DFT-r2SCAN predicts that MgSnP (P4/nmm, tetragonal) has an enthalpy of formation of -0.38 eV per atom.

r2SCAN+rVV10 predicts that the (100) facet of AgCu2Al (Pmmn, orthorhombic) (slab thickness = 6.4 Å) has a surface formation energy of 1.53 J m-2.

r2SCAN+D3(BJ)-ATM predicts that SnAg2InBi (P3m1) has an average volume per atom of 25.1 Å³ per atom.

DFT-HSE06 gives the (001) facet of WRu2 (I41/amd, tetragonal) (slab thickness = 11.7 Å) a calculated energy band gap of 0.00 eV.

SCAN+rVV10 gives BaSr2Zn (P4mm, tetragonal) (remark: doubtful) a mean Fermi speed of 2.954 10⁵ m/s.

MEAM (force field) gives the (11-20) facet of Ir (R-3m, rhombohedral) (slab thickness = 10.8 Å) a surface formation energy of 3.00 J m-2.

HSE12 gives CaPtSi (Pnma) a DOS within ~0.4 eV of EF of 0.320 states/eV per atom.

DFT-PBEsol gives Cu_Ru in MoRu4Al3 (I4/mmm, tetragonal) (1 out of 16) (remark: doubtful) a substitutional energy of 0.73 eV.